| Formula | Space group | System | Method | Remark | Result |
|---|---|---|---|---|---|
| Ba3SrSi8 | R32 | - | PET-MAD-S 1.6 (machine-learned potential) | - | bulk elastic modulus 54 GPa |
| In₂GaAlO₆ | P6̄m2 | Zn-on-Ga substitution, site fraction 1/4 | PBEsol | - | M_tot per cell 0.963 μB; highest spin moment of any atom 0.136 μB |
| NbW₂CrP₂ | P4mm | - | r2SCAN | doubtful: it includes the strain energy of another functional's geometry | formation energy from the elements -0.22 eV/atom |
| VTaC2 | P4/mmm | - | PBEsol | - | electronic density of states near the Fermi level (within about 0.4 eV) 0.496 states/eV per atom |